{"compound": "glassy 84.4TiO2–15.6Ta2O5 (mol%)", "method": "r2SCAN with HSE06's shift", "remark": "a learned potential made the glass", "calculated optical gap E_opt from Tauc extrapolation [eV]": 4.13, "refractive index at a wavelength of 633 nm": 2.345}
{"compound": "glassy Si0.85Mg0.15O1.368N0.321", "method": "r2SCAN with HSE06's shift", "remark": "a learned potential made the glass", "calculated optical gap E_opt from Tauc extrapolation [eV]": 6.07, "refractive index at a wavelength of 633 nm": 1.602}
{"compound": "glassy 35.3Ta2O5–32.8La2O3–31.9TiO2 (mol%)", "method": "r2SCAN with HSE06's shift", "remark": "a learned potential made the glass", "calculated optical gap E_opt from Tauc extrapolation [eV]": 4.63, "refractive index at a wavelength of 633 nm": 2.109}
{"compound": "glassy Hf0.91Al0.09O1.35N0.403", "method": "r2SCAN with HSE06's shift", "remark": "a learned potential made the glass", "calculated optical gap E_opt from Tauc extrapolation [eV]": 3.98, "refractive index at a wavelength of 633 nm": 2.233}
{"compound": "amorphous As40S50Se10", "method": "r2SCAN with HSE06's shift", "remark": "a learned potential made the glass; this method failed a lab check: Tauc gap, between like materials", "calculated optical gap E_opt from Tauc extrapolation [eV]": 1.95}
{"compound": "glassy 79.6SnO2–7.5Ga2O3–6.5GeO2–6.5WO3 (mol%)", "method": "r2SCAN with HSE06's shift", "remark": "a learned potential made the glass", "calculated optical gap E_opt from Tauc extrapolation [eV]": 2.68, "refractive index at a wavelength of 633 nm": 2.027}
{"compound": "glassy Ge22Se64Te14", "method": "r2SCAN with HSE06's shift", "remark": "a learned potential made the glass; this method failed a lab check: Tauc gap, between like materials", "calculated optical gap E_opt from Tauc extrapolation [eV]": 1.38}
{"compound": "glassy Hf0.94Si0.06O1.607N0.262", "method": "r2SCAN with HSE06's shift", "remark": "a learned potential made the glass", "calculated optical gap E_opt from Tauc extrapolation [eV]": 4.20, "refractive index at a wavelength of 633 nm": 2.165}
{"compound": "glassy Si0.55Al0.45O1.06N0.476", "method": "r2SCAN with HSE06's shift", "remark": "a learned potential made the glass", "calculated optical gap E_opt from Tauc extrapolation [eV]": 5.42, "refractive index at a wavelength of 633 nm": 1.734}
{"compound": "glassy Si40As29Se31", "method": "r2SCAN with HSE06's shift", "remark": "a learned potential made the glass; this method failed a lab check: Tauc gap, between like materials", "calculated optical gap E_opt from Tauc extrapolation [eV]": 1.68}
{"compound": "glassy 85.7TiO2–8.6Ta2O5–5.7Al2O3 (mol%)", "method": "r2SCAN with HSE06's shift", "remark": "a learned potential made the glass", "calculated optical gap E_opt from Tauc extrapolation [eV]": 4.11, "refractive index at a wavelength of 633 nm": 2.336}
{"compound": "amorphous Hf54Si24Sr11Zr11 oxide", "method": "r2SCAN with HSE06's shift", "remark": "a learned potential made the glass", "calculated optical gap E_opt from Tauc extrapolation [eV]": 5.56, "refractive index at a wavelength of 633 nm": 1.917}
{"compound": "amorphous Si45Al42Hf13 oxide", "method": "r2SCAN with HSE06's shift", "remark": "a learned potential made the glass", "calculated optical gap E_opt from Tauc extrapolation [eV]": 6.33, "refractive index at a wavelength of 633 nm": 1.628}
{"compound": "glassy 76.5HfO2–17.3La2O3–6.2Al2O3 (mol%)", "method": "r2SCAN with HSE06's shift", "remark": "a learned potential made the glass", "calculated optical gap E_opt from Tauc extrapolation [eV]": 5.52, "refractive index at a wavelength of 633 nm": 2.049}
{"compound": "glassy 33.3La2O3–36SiO2–30.7TeO2 (mol%)", "method": "r2SCAN with HSE06's shift", "remark": "a learned potential made the glass", "calculated optical gap E_opt from Tauc extrapolation [eV]": 4.27, "refractive index at a wavelength of 633 nm": 1.938}
{"compound": "glassy 83ZrO2–17HfO2 (mol%)", "method": "r2SCAN with HSE06's shift", "remark": "a learned potential made the glass", "calculated optical gap E_opt from Tauc extrapolation [eV]": 5.17, "refractive index at a wavelength of 633 nm": 2.175}
{"compound": "glassy 44.9Ta2O5–55.1TeO2 (mol%)", "method": "r2SCAN with HSE06's shift", "remark": "a learned potential made the glass", "calculated optical gap E_opt from Tauc extrapolation [eV]": 4.12, "refractive index at a wavelength of 633 nm": 2.120}
{"compound": "glassy 72.4Ta2O5–27.6SiO2 (mol%)", "method": "r2SCAN with HSE06's shift", "remark": "a learned potential made the glass", "calculated optical gap E_opt from Tauc extrapolation [eV]": 4.80, "refractive index at a wavelength of 633 nm": 1.947}
{"compound": "glassy 81.9SnO2–6.4Ga2O3–11.7SiO2 (mol%)", "method": "r2SCAN with HSE06's shift", "remark": "a learned potential made the glass", "calculated optical gap E_opt from Tauc extrapolation [eV]": 2.51, "refractive index at a wavelength of 633 nm": 1.996}
{"compound": "glassy Al0.88Sr0.12O0.705N0.49", "method": "r2SCAN with HSE06's shift", "remark": "a learned potential made the glass", "calculated optical gap E_opt from Tauc extrapolation [eV]": 4.21, "refractive index at a wavelength of 633 nm": 1.854}
{"compound": "amorphous Hf76Y18La6 oxynitride with 24% N", "method": "r2SCAN with HSE06's shift", "remark": "a learned potential made the glass", "calculated optical gap E_opt from Tauc extrapolation [eV]": 3.77, "refractive index at a wavelength of 633 nm": 2.239}
{"compound": "amorphous Sn51Zn29Zr11In9 oxide", "method": "r2SCAN with HSE06's shift", "remark": "a learned potential made the glass", "calculated optical gap E_opt from Tauc extrapolation [eV]": 2.57, "refractive index at a wavelength of 633 nm": 2.066}
{"compound": "glassy Hf0.61Ba0.39O0.739N0.581", "method": "r2SCAN with HSE06's shift", "remark": "a learned potential made the glass", "calculated optical gap E_opt from Tauc extrapolation [eV]": 3.09, "refractive index at a wavelength of 633 nm": 2.219}
{"compound": "glassy 38ZnO–5TiO2–57TeO2 (mol%)", "method": "r2SCAN with HSE06's shift", "remark": "a learned potential made the glass", "calculated optical gap E_opt from Tauc extrapolation [eV]": 3.83, "refractive index at a wavelength of 633 nm": 2.103}